First-principles data

| crystal | space group | system | theory | remark | result |
|---|---|---|---|---|---|
| intermetallic AuSn | P6_3/mmc, No. 194 | cleavage fracture on (10-10) planes, NiAs-type structure, cut between atomic planes 1.26 Å apart, with Sn outermost on both sides, reconstructed in a cell of 4.36 × 11.21 Å | PBEsol on rescaled r²SCAN geometries | not checked against measurements | relaxed work of separation (both faces together, for the lowest structure found in r2SCAN) 1.41 J/m² |
| In-Zn-O in the amorphous phase (In:Zn at. ratio 5:1) | - | O atom (bonded to 4 In; 3.17 Å from the defect) at an O vacancy with one H 2.3 Å away (charge -1; as H on metal; the missing O was bonded to 1 In and 2 Zn; the metals nearest to the vacant site are Zn at 1.5 Å, Zn at 1.6 Å, In at 1.8 Å, In at 3.0 Å and In at 3.7 Å) | DFT (r2SCAN) | such values missed their lab check; a learned potential made the glass; it may ionize in a larger cell; metals trap two of the electrons, and in HSE06 such forms are almost never as stable as charge +1 | quadrupole coupling C_Q of ¹⁷O 1.78 MHz; field-gradient asymmetry η 0.52 |
| bare tetragonal W2N(001), of the β-Mo2N type | - | ordered monolayer of the carboxylic acid C19H38O2 (R-COOH → RCOO* + ½ H2, R = octadecyl), 3.64 molecules per nm², 2 per cell | rev-vdW-DF2 | not checked against measurements | work function of the uncoated surface 4.23 eV |
| the reactant complex of the gas-phase reaction MoCp2 + Si(OH)(OSiH3)3 → MoH(OSi(OSiH3)3)Cp2 | - | triplet; second reactant: a molecular model of a lone silanol; surface modeled: silica | PW6B95-D3(BJ)//ωB97X-D3(BJ) | not checked against measurements | enthalpy at 298 K relative to the separated reactants -45.4 kJ/mol |
| the aqueous oxidation of the Ge-Si bond of GeH2(OH)-SiH3 (a cluster model of SiGe) by H2O2 with HCl | - | 3 further explicit waters, etchant at 1 mol/L, its parts already together, multistep oxidation | ωB97M-V/C-PCM//B3LYP-D4 | this method missed its lab check; in ωB97M-V/SMD it lies below a neighboring minimum, so is no barrier from that side | Gibbs energy of the first transition state relative to the separated reactants (Si-O forms and H transfer, 25 °C) 49.7 kJ/mol |
| AlH(CH3)2 adsorbed on Al/Sc-terminated Al3Sc(111) precovered with 2.5 Me-amd per nm² | - | 2.03 nm² cell, Me-amd: N,N'-dimethylacetamidinate | rev-vdW-DF2 | this method missed its lab check on clean surfaces | adsorption energy (negative if bound) -1.63 eV |
| bare (111)-oriented Rh | - | band of the bend of SiH bonded to Cl and two Rh (the higher in wavenumber of 2 such; one mode per cell) at the reacting site before the step SiH2Cl* → SiH2* + Cl* (earlier: SiH2Cl2 dissociates at its bond to Cl), computational cell 1.0 nm² in area | r²SCAN+rVV10 | not checked against measurements | infrared intensity (per cell, field normal to the surface) 9.5 km/mol |
| Sb2Te3 | - | tellurium recoil atom, tetradymite structure, site with 3 Sb neighbours, 140 atoms, T = 0 K, r2SCAN+rVV10 lattice, knock-on along [0.68 -1 0.32 0.05] at 28° to the closest bond direction, path passing 1.2 Å from the Te atom 4.1 Å ahead | r²SCAN molecular dynamics | not checked against measurements; from the kinematics of one head-on collision with a free atom | minimum H ion energy to give the threshold recoil (for any lasting damage) 579 eV; minimum He ion energy to give the threshold recoil (for any lasting damage) 153 eV; minimum B ion energy to give the threshold recoil (for any lasting damage) 62.5 eV; minimum F ion energy to give the threshold recoil (for any lasting damage) 39.9 eV; minimum Ar ion energy to give the threshold recoil (for any lasting damage) 24.8 eV; minimum As ion energy to give the threshold recoil (for any lasting damage) 19.3 eV |
| In-Ga-O in the amorphous phase (In:Ga at. ratio 2:1) | - | O atom (neighbours In at 2.14 Å (which has 3 O), In at 2.18 Å (5 O), In at 2.19 Å (6 O), In at 2.39 Å (6 O); 2.81 Å from the defect) at an O vacancy holding one H (charge 0; as H on metal; the missing O was bonded to 2 In and 2 Ga; nearest metals Ga at 1.9 Å, Ga at 2.1 Å, In at 2.2 Å, In at 2.6 Å and Ga at 3.4 Å) | HSE06 on r²SCAN geometries | a learned potential made the glass; the structure isn't a minimum in HSE06; it may ionize in a larger cell; this form is never the stable one in HSE06 | net s spin on the atom (in its PAW sphere) 0.011 electrons; net p spin on the atom (in its PAW sphere) 0.078 electrons |
| clean C54 TiSi2(001) surface | - | surface Ti atom (bonded to 8 Si, and to Se of the adsorbate; level with the adsorbate-free surface's top heavy atom) beside intact adsorbed H2Se, θ = 0.64 nm⁻² | PBEsol ΔSCF on r²SCAN+rVV10 geometries | its lab check passed, but had no case like this; the thin slab distorts; the surface is metastable, as it has a lower form; at best metastable, as a reacted form is lower | core-level Ti 2p3/2 binding-energy shift (relative to the substrate's own line) 0.44 eV |
| reaction Cu(P(CH3)3)(Cp)* → Cu(P(CH3)3)* + (Cp)* on Al-terminated θ-CuAl2(001) precovered with 16.4 H per nm² | - | slab area 1.83 × 10⁻¹⁴ cm² per cell | optB88-vdW//rev-vdW-DF2 | the same calculation in rev-vdW-DF2 missed its lab check on clean surfaces' barriers; the saddle has no imaginary mode on a rigid slab; the surface itself rearranges; may include a further rebuilding of the surface | energy of the transition state less that on the clean surface, both relative to the gas 1.13 eV |
| adsorbed CH3CHI on Ru(0001) bearing 0.6 preadsorbed 4-isopropyltoluene (p-cymene) molecules per nm² | - | 1.59 nm² cell, cymene: p-cymene | rev-vdW-DF2 | this method missed its lab check on clean surfaces; the clean surface's cell may differ in width | change in adsorption energy from the clean surface (positive if weaker) 0.07 eV |
| Ta | Im-3m | randomly placed Ar atoms on Ta sites, 6.0 per 100 lattice sites, atoms at rest, averaged over directions | r²SCAN + Kubo-Greenwood on PBEsol geometries | many defects may have changed form on relaxing | residual resistivity 47.1 μΩ cm; residual resistivity per defect concentration 7.9 μΩ cm per % of sites |
| amorphous phase of In-Ga-Zn-O with 1:1:2 cation stoichiometry | - | In atom (neighbours O at 2.07, 2.08, 2.11, 2.22, 2.32 and 2.39 Å; nearest metal Ga at 2.98 Å), pristine, quenched model 7 | HSE06 ΔSCF on r²SCAN geometries | not checked against measurements; a learned potential made the glass | core-level In 3d binding-energy shift (relative to its element's mean in the defect-free film) -0.29 eV |
| amorphous phase of In-Ga-Zn-O with 1:3:6 cation stoichiometry | - | O atom (bonded to 1 In, 1 Ga and 1 Zn at 1.82 to 2.06 Å) (the 2nd highest in coupling of 3 such), pristine, quenched model 7 | r²SCAN with semicore states | such values missed their lab check; a learned potential made the glass | quadrupole coupling C_Q of ¹⁷O 5.41 MHz |
| aqueous conversion of [WO(C2H3O2)(OH)2(H2O)2] (distorted octahedral, doublet, ligand bound by 1 carboxyl O) to [WO(C2H3O2)(OH)2(H2O)] (trigonal bipyramidal, doublet, ligand bound by 1 carboxyl O) | - | balanced by liquid water; ligand, in any protonation state: acetate | LC-ωPBE-D3(BJ)/SMD//B3LYP-D4 with no outer waters | not checked against measurements | standard Gibbs energy change at 25 °C 12.5 kJ/mol |
| ZnO (zinc oxide) | - | vacancy–S defect pair (V_{Zn}–S_{O}), charge -1, spin 1/2, about Cs symmetry, nucleus: O with 3 Zn at 1.89 to 1.90 Å, 3.01 Å from the atom with the most spin, mean of 2 alike | r²SCAN on HSE06 geometries | this charge is never the stable one; in a test radical the isotropic part was over 25% off the all-electron value | isotropic ¹⁷O hyperfine coupling a -23.4 MHz; axial ¹⁷O hyperfine coupling b (A∥ = a + 2b) -17.1 MHz |
| a free-standing (0001) film of 6 cation layers cut from hexagonal (P-3m1) La2O3 | - | indexed on a 3.9 × 3.9 × 6.1 Å cell, 2×2 cell, bare, doped with 1 Si for La and 1 N for O per 53 Å² cell, dopants in the outermost cation layer | r²SCAN+rVV10 | this method missed its lab check; includes a lasting rearrangement of the host | segregation energy from the film's middle (negative if favorable) -1.561 eV per Si |
| monoclinic HfO2 | - | Li–Lu defect pair (Li_{i}–Lu_{Hf}), charge +1, spin 1/2, about C1 symmetry, nucleus: O with 3 Hf at 2.06 to 2.14 Å, 2.65 Å from the atom with the most spin | DD-PBE0 on HSE06 geometries | - | isotropic ¹⁷O hyperfine coupling a -6.25 MHz; axial ¹⁷O hyperfine coupling b (A∥ = a + 2b) -10.5 MHz; quadrupole coupling eQVzz/h of ¹⁷O 0.82 MHz; net spin on the atom (in its Voronoi cell) 0.059 electrons |
| rutile TiO2 with 2 Y for Ti and 1 W for Ti in 16 formula units | - | lowest arrangement found, stress-free, space group P1 | r²SCAN+rVV10 | not checked against measurements; the rutile cell can't hold a distortion that may lower it | mean bond length of Ti 1.946 Å; shortest bond of Ti 1.811 Å; effective coordination number of Ti 5.6; largest displacement of Ti from its ideal site 0.21 Å; mean bond length of Y 2.216 Å; shortest bond of Y 2.147 Å |
| amorphous phase of In-Ga-Zn-O with 2:3:1 cation stoichiometry | - | O atom (bonded to 2 Ga and 1 Zn; 2.74 Å from the defect) at an O vacancy with one H 3.0 Å away (charge -1; as H on metal; the missing O was bonded to 2 Ga and 1 Zn; the metals nearest to the vacant site are Zn at 1.8 Å, In at 2.0 Å, In at 2.5 Å, Ga at 3.3 Å and Ga at 3.5 Å) | DFT (r2SCAN) | not checked against measurements; a learned potential made the glass; metals trap two of the electrons, and in HSE06 such forms are almost never as stable as charge +1; includes a lasting rearrangement of the glass; without the cell's charged background, about 0.2 eV higher per unit of positive charge; with the core hole its sign may differ | initial-state O 1s binding-energy shift (relative to its element's mean in the defect-free film) -0.07 eV; initial-state O 1s binding-energy shift (relative to the same atom without the defect) 0.07 eV |
| In-Ga-O in the amorphous phase (In:Ga at. ratio 3:1) | - | In atom (with a share of the trapped electrons; neighbours O at 2.10, 2.13, 2.17 and 2.20 Å; nearest metal Ga at 3.12 Å; 1.85 Å from the defect) at an O vacancy (charge 0; the missing O was bonded to 4 In; nearest metals In at 1.8 Å, In at 2.0 Å, In at 2.4 Å, In at 2.6 Å and In at 3.3 Å) | LAK ΔSCF on r²SCAN geometries | not checked against measurements; a learned potential made the glass; it may ionize in a larger cell | core-level In 3d binding-energy shift (relative to its element's mean in the defect-free film) -0.66 eV |
| ZnSe (F-43m) with P on 3.12% of the Se sites (6.9×10²⁰ cm⁻³) | - | periodic array of neutral dopants, at the undoped r2SCAN lattice, no spin-orbit coupling | LAK on r²SCAN geometries | not checked against measurements | Fermi level below the valence band edge (undoped host with as many holes in jellium) 0.140 eV |
| zircon (ZrSiO4) | - | interstitial Mn atom (Mn_{i}) | r²SCAN with HSE06 band edges | a lower state may be missing; less sure for a partly filled d or f shell; an unsure finite-size correction; the host's gap may be too narrow | transition level above valence band (+4/+3) 1.12 eV; transition level below conduction band (+4/+3) 5.33 eV; transition level above valence band (+3/+2) 2.12 eV; transition level below conduction band (+3/+2) 4.33 eV |